DFT results

formula	space group	system	functional	remark	surface energy [J/m2]
Ge3Te2S	P-3m1	(10-11) surface	r²SCAN+rVV10	perhaps lowered by a distortion	0.31
yttrium scandium oxide YSc2O4	Cmcm	(130)-oriented surface	DFT (r2SCAN)	-	1.18
PrAsTe(111)	Pnma	-	DFT (r2SCAN)	-	0.69
hafnium manganese nitride Hf3MnN	Cmcm	(130)-oriented surface	DFT (r2SCAN)	-	1.87
ScPd2B	P6222	(21-30) surface	DFT (r2SCAN)	-	1.85
Mn-Fe-Co compound MnFeCo2	Fm-3m	(111)-oriented surface	DFT (r2SCAN)	-	2.79
C20H4B2F10(1-10)	P-1	-	r²SCAN+rVV10	-	0.18
half-Heusler SnPdTi(210)	-	-	DFT (r2SCAN)	-	1.72
CaLaCrTiO6	Pc	(11-3) surface	r²SCAN+U	-	1.42
La2Rh2Sn	C2/c	(021) surface	DFT (r2SCAN)	-	0.99
Ca2CoIrO6	P21/c	(011) surface	DFT (r2SCAN)	-	1.17
Cd2OTe	I-42d	(103) surface	r²SCAN+rVV10	-	0.60
cubic VSrO3(211)	Pm-3m	-	DFT (r2SCAN)	-	1.02
Nb2C	Pnma	(101) surface	DFT (r2SCAN)	-	2.89
Th3AsN3(11-20)	R3m	-	DFT (r2SCAN)	-	1.22
CuY3SiS7(11-21)	P63	-	DFT (r2SCAN)	-	0.76
cubic spinel zinc germanate(100)	-	-	DFT (r2SCAN)	-	1.06
perovskite neodymium scandate(121)	-	-	DFT (r2SCAN)	-	1.34
mercury cadmium sulfide Hg2CdS3	Cc	(101)-oriented surface	r²SCAN+rVV10	-	0.44
Fe-Ga-Al compound Fe3GaAl2	P4/mmm	(110)-oriented surface	DFT (r2SCAN)	-	1.75
magnesium scandium chromium sulfide Mg2Sc3CrS8	R-3m	(10-11)-oriented surface	DFT (r2SCAN)	-	0.90
CaNdNiO4	I4mm	(103) surface	DFT (r2SCAN)	-	1.41
rubidium sodium phosphide RbNa2P	Pmmn	(111)-oriented surface	r²SCAN+rVV10	-	0.38
titanium nickel arsenide Ti4Ni2As3	Amm2	(102)-oriented surface, NM calculation	DFT (r2SCAN)	-	1.60
Ta2Ni3Ga	P63/mmc	(0001) surface	DFT (r2SCAN)	-	2.27
Mg-Fe-Pt compound MgFePt6	Fm-3m	(331)-oriented surface	DFT (r2SCAN)	-	2.11
Ni5In	P6/mmm	(0001) surface	DFT (r2SCAN)	perhaps lowered by a distortion	1.81
ordered Mg0.25Cd0.75Te(124)	Amm2	-	DFT (r2SCAN)	-	0.30
ZnCuAgGeTe4(123)	I-4	-	r²SCAN+rVV10	-	0.52
hafnium manganese germanide Hf2Mn3Ge	P63/mmc	(0001)-oriented surface	DFT (r2SCAN)	-	2.39
silver cadmium aluminum sulfide AgCd2AlS4	I-42m	(001)-oriented surface	r²SCAN+rVV10	-	0.70
calcium gallium oxide Ca3Ga2O6	I4/mmm	(102)-oriented surface	DFT (r2SCAN)	-	1.08